DFT results

InFeNP (space group Pmm2), biaxially strained by +3% in the (001) plane by DFT (r2SCAN) -> DOS within ~0.2 eV of E<sub>F</sub> 0.571 states/eV per atom, average electron speed at the Fermi level 3.683 10⁵ m/s
Ba<sub>2</sub>PbTiO<sub>6</sub> (space group P4/mmm), pressurized to 8 GPa by DFT (PBEsol) -> unit-cell parameter a 4.077 Å, c-axis length 8.095 Å, ρ<sub>calc</sub> 7.724 g/cc, mean nearest-neighbor separation 2.144 Å, ⟨d⟩ from the Pb site to its 6 NNs 2.080 Å
rock-salt MgO by SCAN -> computed lowest direct bandgap 5.373 eV [expt.: band gap = 7.5 eV (cubic)]
ZrTaSnS6 (space group P3m1), at 4 GPa by DFT-LDA -> DOS within ~0.2 eV of E<sub>F</sub> 0.263 states/eV per atom
LiBeSb (space group P6<sub>3</sub>mc) by PBEsol+D3(BJ) -> computed lowest direct bandgap 1.115 eV
ordered AuCl<sub>0.5</sub>Br<sub>0.5</sub> (space group I4<sub>1</sub>md) by DFT (PBEsol) (remark: doubtful: it includes the strain energy of another functional's geometry) -> E<sub>f</sub> -0.13 eV/atom
Pb<sub>2</sub>TiSnO<sub>6</sub> (space group P4/mmm) by PBE0 -> computed E<sub>gap</sub> 3.79 eV
PdCo<sub>5</sub> (space group P-6m2) by revPBE -> DOS within ~0.2 eV of E<sub>F</sub> 0.944 states/eV per atom, spin polarization near E<sub>F</sub> -66.78 %, maximum atom-resolved spin moment 1.769 μB